{"formula": "Hf2Ir2Zn", "sg": "P4/mbm", "xc": "PET-OMat-S (machine-learned potential)", "volume [Å³ per atom]": 18.3}
{"formula": "C3H9ClSi", "sg": "P21/m, No. 11", "case": "P = 8 GPa", "xc": "HSE06+D3", "calculated band gap [eV]": 7.46}
{"formula": "Zn7S2Se2Te3", "sg": "R3m", "xc": "GGA-PBEsol", "calculated smallest direct gap [eV]": 0.297}
{"formula": "chromium diphosphide", "sg": "P63/mmc, No. 194", "xc": "r²SCAN", "elastic Debye temperature [K]": 570.3}